non-crystalline In–Ga–Zn oxide with [In]:[Ga]:[Zn] = 2:1:3, In atom (neighbours O at 2.06, 2.07, 2.24, 2.25 and 2.42 Å; H at 1.95 Å; nearest metal In at 3.12 Å; 1.95 Å from the defect) at an O vacancy holding two H (charge +2; as one H on metal and a hydroxyl; the missing O was bonded to 2 In and 2 Zn; nearest metals In at 2.1 Å, In at 2.2 Å, Zn at 2.6 Å, Zn at 3.1 Å and Zn at 3.2 Å); r²SCAN (remark: such values missed their lab check, which had only other elements; a learned potential made the glass); ¹¹⁵In C_Q 277 MHz; electric-field-gradient (EFG) asymmetry η 0.26